{"formula": "a-InGaO (In:Ga = 1:2)", "case": "Ga atom (neighbours O at 1.79, 1.85, 1.86 and 1.99 Å; nearest metal Ga at 2.84 Å; 2.8 Å from the defect) at an O vacancy (charge +2; the missing O was bonded to 3 Ga; nearest metals Ga at 1.8 Å, Ga at 2.1 Å, Ga at 2.8 Å, In at 3.1 Å and Ga at 3.5 Å)", "xc": "HSE06 on r2SCAN geometries", "remark": "such values missed their lab check; a learned potential made the glass", "⁷¹Ga QCC (C_Q) [MHz]": 30.6, "η (EFG)": 0.38}
{"formula": "a-InGaO (In:Ga = 1:1)", "case": "Ga atom (bonded to 4 O; 3.93 Å from the defect) at an O vacancy with one H 3.4 Å away (charge -1; as H on metal; the missing O was bonded to 3 In and 1 Ga; the metals nearest to the vacant site are In at 1.5 Å, In at 2.0 Å, Ga at 2.2 Å, In at 3.3 Å and Ga at 3.6 Å)", "xc": "HSE06 on r2SCAN geometries", "remark": "such values missed their lab check; a learned potential made the glass; metals trap two of the electrons, and in HSE06 such forms are almost never as stable as charge +1", "⁷¹Ga QCC (C_Q) [MHz]": -11.5}
{"formula": "amorphous In-Ga-Zn oxide (In:Ga:Zn = 1:4:1)", "case": "Ga atom (bonded to 4 O; 3.89 Å from the defect) at an O vacancy (charge +2; the missing O was bonded to 2 Ga and 1 Zn; nearest metals Ga at 1.9 Å, Zn at 2.1 Å, Ga at 2.6 Å, Ga at 3.4 Å and Ga at 3.4 Å)", "xc": "LAK on r2SCAN geometries", "remark": "such values missed their lab check; a learned potential made the glass; includes a lasting rearrangement of the glass", "⁷¹Ga QCC (C_Q) [MHz]": 17.2}
{"formula": "amorphous multicomponent oxide with In, Ga and Zn cations in a mole ratio of 3:2:1", "case": "Ga atom (bonded to 5 O; 3.42 Å from the defect) at interstitial H (charge +1; as a hydroxyl; nearest metals Zn at 2.4 Å, In at 2.6 Å, Zn at 2.8 Å, Ga at 3.2 Å and Ga at 3.4 Å)", "xc": "HSE06 on r2SCAN geometries", "remark": "such values missed their lab check; a learned potential made the glass", "⁷¹Ga QCC (C_Q) [MHz]": 21.3}
{"formula": "amorphous multicomponent oxide with In, Ga and Zn cations in a mole ratio of 2:3:1", "case": "Ga atom (bonded to 4 O at 1.84 to 1.91 Å), pristine, quenched model 4", "xc": "r2SCAN with semicore states", "remark": "such values missed their lab check; a learned potential made the glass", "⁷¹Ga QCC (C_Q) [MHz]": 13.1}
{"formula": "amorphous Ga2O3", "case": "Ga atom (bonded to 4 O; 3.32 Å from the defect) at an O vacancy (charge +2; the missing O was bonded to 3 Ga; nearest metals Ga at 1.7 Å, Ga at 2.0 Å, Ga at 2.8 Å, Ga at 3.3 Å and Ga at 3.3 Å)", "xc": "r2SCAN", "remark": "such values missed their lab check; a learned potential made the glass; includes a lasting rearrangement of the glass", "⁷¹Ga QCC (C_Q) [MHz]": 11.5, "η (EFG)": 0.72}
{"formula": "a-InGaO (In:Ga = 1:5)", "case": "Ga atom (bonded to 4 O; 3.87 Å from the defect) at an O vacancy (charge 0; the missing O was bonded to 1 In and 2 Ga; nearest metals Ga at 1.4 Å, In at 1.7 Å, Ga at 2.6 Å, Ga at 3.5 Å and Ga at 3.5 Å)", "xc": "HSE06 on r2SCAN geometries", "remark": "such values missed their lab check; a learned potential made the glass; includes a lasting rearrangement of the glass", "⁷¹Ga QCC (C_Q) [MHz]": -15.2}
{"formula": "amorphous In-Ga-Zn oxide (In:Ga:Zn = 2:1:1)", "case": "Ga atom (bonded to 5 O; 3.81 Å from the defect) at an O vacancy with one H 3.7 Å away (charge -1; as H on metal; the missing O was bonded to 1 In, 1 Ga and 1 Zn; the metals nearest to the vacant site are In at 2.2 Å, In at 2.6 Å, Ga at 3.3 Å, Zn at 3.6 Å and Ga at 3.8 Å)", "xc": "HSE06 on r2SCAN geometries", "remark": "such values missed their lab check; a learned potential made the glass; it may ionize in a larger cell; metals trap two of the electrons, and in HSE06 such forms are almost never as stable as charge +1; includes a lasting rearrangement of the glass", "⁷¹Ga QCC (C_Q) [MHz]": 12.6}
{"formula": "reduced-density amorphous InGaZnO4 (ρ = 5.24 g cm⁻³)", "case": "Ga atom (with a share of the trapped electrons; neighbours O at 1.86, 1.88 and 1.89 Å; nearest metal Zn at 2.59 Å; 1.56 Å from the defect) at an O vacancy with one H 2.4 Å away (charge -1; as H on metal; the missing O was bonded to 1 Ga and 2 Zn; the metals nearest to the vacant site are Zn at 1.5 Å, Ga at 1.6 Å, Zn at 1.6 Å, Zn at 3.5 Å and Ga at 3.6 Å)", "xc": "r2SCAN", "remark": "such values missed their lab check; a learned potential made the glass; metals trap two of the electrons, and in HSE06 such forms are almost never as stable as charge +1", "⁷¹Ga QCC (C_Q) [MHz]": -8.6, "η (EFG)": 0.88}
{"formula": "a-GaZnO (Ga:Zn = 2:1)", "case": "Ga atom (bonded to 4 O; 3.77 Å from the defect) at an O vacancy with one H 3.4 Å away (charge +1; as H on metal; the missing O was bonded to 2 Ga and 1 Zn; the metals nearest to the vacant site are Ga at 1.7 Å, Ga at 2.0 Å, Zn at 2.1 Å, Ga at 3.3 Å and Zn at 3.4 Å)", "xc": "HSE06 on r2SCAN geometries", "remark": "such values missed their lab check; a learned potential made the glass; the sign means little, as η is near 1", "⁷¹Ga QCC (C_Q) [MHz]": -22.5}
{"formula": "a-GaZnO (Ga:Zn = 1:5)", "case": "Ga atom (bonded to 4 O at 1.82 to 1.85 Å), pristine, quenched model 3", "xc": "LAK on r2SCAN geometries", "remark": "such values missed their lab check; a learned potential made the glass", "⁷¹Ga QCC (C_Q) [MHz]": -7.5}
{"formula": "amorphous multicomponent oxide with In, Ga and Zn cations in a mole ratio of 4:1:1", "case": "Ga atom (bonded to 4 O at 1.82 to 1.89 Å) (the higher in coupling of 2 such), pristine, quenched model 7", "xc": "r2SCAN with semicore states", "remark": "such values missed their lab check; a learned potential made the glass", "⁷¹Ga QCC (C_Q) [MHz]": 14.9}
{"formula": "amorphous multicomponent oxide with In, Ga and Zn cations in a mole ratio of 5:1:6", "case": "Ga atom (bonded to 5 O; 2.82 Å from the defect) at an O vacancy with one H 2.7 Å away (charge -1; as H on metal; the missing O was bonded to 2 In and 2 Zn; the metals nearest to the vacant site are In at 1.7 Å, Zn at 1.9 Å, In at 2.0 Å, Zn at 2.7 Å and Ga at 3.6 Å)", "xc": "r2SCAN", "remark": "such values missed their lab check; a learned potential made the glass; it may ionize in a larger cell; metals trap two of the electrons, and in HSE06 such forms are almost never as stable as charge +1", "⁷¹Ga QCC (C_Q) [MHz]": 10.7, "η (EFG)": 0.41}
{"formula": "a-GaZnO (Ga:Zn = 1:1)", "case": "Ga atom (bonded to 5 O; 2.98 Å from the defect) at interstitial H (charge -1; as a hydroxyl; nearest metals Zn at 2.5 Å, Zn at 2.6 Å, Zn at 3.0 Å, Ga at 3.0 Å and Zn at 3.2 Å)", "xc": "HSE06 on r2SCAN geometries", "remark": "such values missed their lab check; a learned potential made the glass; metals trap two of the electrons", "⁷¹Ga QCC (C_Q) [MHz]": 22.0}
{"formula": "amorphous Ga-Zn oxide (Ga:Zn = 1:2)", "case": "Ga atom (with a share of the trapped electrons; neighbours O at 1.90, 1.91 and 1.94 Å; nearest metal Zn at 2.44 Å; 2.34 Å from the defect) at interstitial H (charge -1; as a hydroxyl; nearest metals Ga at 2.3 Å, Ga at 2.5 Å, Ga at 2.5 Å, Zn at 3.0 Å and Zn at 3.5 Å)", "xc": "HSE06 on r2SCAN geometries", "remark": "such values missed their lab check; a learned potential made the glass; metals trap two of the electrons, and in HSE06 such forms are almost never as stable as charge +1", "⁷¹Ga QCC (C_Q) [MHz]": -25.3, "η (EFG)": 0.32}
{"formula": "amorphous Ga-Zn oxide (Ga:Zn = 5:1)", "case": "Ga atom (bonded to 4 O; 3.24 Å from the defect) at interstitial H (charge -1; as H on metal; nearest metals Ga at 1.6 Å, Zn at 1.9 Å, Ga at 3.0 Å, Ga at 3.2 Å and Ga at 3.2 Å)", "xc": "HSE06 on r2SCAN geometries", "remark": "such values missed their lab check; a learned potential made the glass; usually not the lowest form at this charge", "⁷¹Ga QCC (C_Q) [MHz]": 12.3}
{"formula": "amorphous In-Ga-Zn oxide (In:Ga:Zn = 1:3:6)", "case": "Ga atom (bonded to 4 O at 1.82 to 1.90 Å), defect-free, quenched sample 6", "xc": "r2SCAN with semicore states", "remark": "such values missed their lab check; a learned potential made the glass; the sign means little, as η is near 1", "⁷¹Ga QCC (C_Q) [MHz]": -11.6}
{"formula": "a-InGaO (In:Ga = 2:1)", "case": "Ga atom (bonded to 4 O; to 5 O without the defect; 2.29 Å from the defect) at an O vacancy holding one H (charge +1; as H on metal; the missing O was bonded to 3 In and 1 Ga; nearest metals In at 2.2 Å, In at 2.2 Å, In at 2.2 Å, Ga at 2.3 Å and Ga at 4.0 Å)", "xc": "HSE06 on r2SCAN geometries", "remark": "such values missed their lab check; a learned potential made the glass", "⁷¹Ga QCC (C_Q) [MHz]": 21.4}
{"formula": "amorphous multicomponent oxide with In, Ga and Zn cations in a mole ratio of 3:1:2", "case": "Ga atom (bonded to 4 O; 3.42 Å from the defect) at interstitial H (charge -1; as H on metal; nearest metals Zn at 1.7 Å, In at 1.8 Å, In at 2.8 Å, In at 2.8 Å and Ga at 3.4 Å)", "xc": "HSE06 on r2SCAN geometries", "remark": "such values missed their lab check; a learned potential made the glass; usually not the lowest form at this charge", "⁷¹Ga QCC (C_Q) [MHz]": 20.0}
{"formula": "amorphous multicomponent oxide with In, Ga and Zn cations in a mole ratio of 10:1:1", "case": "Ga atom (bonded to 4 O; 3.39 Å from the defect) at interstitial H (charge -1; as H on metal; nearest metals Zn at 1.9 Å, Ga at 2.0 Å, In at 2.1 Å, In at 3.1 Å and In at 3.1 Å)", "xc": "HSE06 on r2SCAN geometries", "remark": "such values missed their lab check; a learned potential made the glass; usually not the lowest form at this charge", "⁷¹Ga QCC (C_Q) [MHz]": -20.1}